{"formula": "hydroxylated wz-ZnO(0001) (5.6 μ-OH nm⁻²)", "case": "surface Zn atom (bonded to 3 O, and to Cl of the adsorbate; 1.3 Å below the adsorbate-free surface's top heavy atom) beside reacted SiMe3Cl (split into C3H9Si (on O) and Cl (on Zn)), coverage 0.92 per nm²", "xc": "HSE06 ΔSCF on r²SCAN+rVV10 geometries", "remark": "its lab check passed, but had no case like this; the slab has an unscreened polarization field; the slab's own field lowers the top's lines by roughly 0.2 eV against the substrate's; its calibration, in a metal, may not carry over; other products may be lower", "core-level Zn 2p3/2 binding energy (from the vacuum level of the adsorbate-free surface, calibrated to one measured line) [eV]": 1024.47}
{"formula": "clean surface of InGaZnO4 in the amorphous phase", "case": "surface Zn atom (bonded to 3 O, and to Cl of the adsorbate; 1.6 Å below the adsorbate-free surface's top heavy atom; one of 2 alike) beside reacted MoO2Cl2 (split into ClMoO2 (on Ga and O) and Cl (on Zn)), coverage 0.86 per nm²", "xc": "PBEsol ΔSCF on r²SCAN+rVV10 geometries", "remark": "its lab check passed, but had no case like this; one small patch, and a learned potential made the glass; its calibration, in a metal, may not carry over; other products may be lower", "core-level Zn 2p3/2 binding energy (from the vacuum level of the adsorbate-free surface, calibrated to one measured line) [eV]": 1027.25}